Simulation summary

According to LDA+SOC, TiVB2 (space group Amm2) has a density of states within about 0.2 eV of the Fermi energy of 0.480 states/eV per atom and a Fermi velocity averaged over the Fermi surface of 3.565 10⁵ m/s.